DFT results

Formula; Case; Method; Remark; log10 of the net rate per site in s⁻¹ at 150 °C, ignoring competing reactions; log10 of the net rate per site in s⁻¹ at 250 °C, ignoring competing reactions; log10 of the net rate per site in s⁻¹ at 350 °C, ignoring competing reactions
bare (0001) face of ruthenium; "reaction Ru(EtCp)2 → C14H17Ru* + H* (by C-H scission; Ru(EtCp)2 = bis(ethylcyclopentadienyl)ruthenium) at a full inhibitor layer of benzotriazole (bound by benzotriazole → C6H5N3*; 1.9 per nm²), surface cell area 1.57 nm², p = 10 Pa"; transition-state theory on optB88-vdW//r2SCAN+rVV10; "not checked against measurements; assumes that the H is carried off; with estimated vibrations"; 4.2; 4.1; 4.0